First-principles data

crystal & symmetry & system & functional & net spin moment of the cell [μB] & largest spin moment on one atom [μB] \\
\hline
KAg3CdC6N6 & P312 & neutral Ag vacancy, 34-atom cell & LDA & 1 & 0.232 \\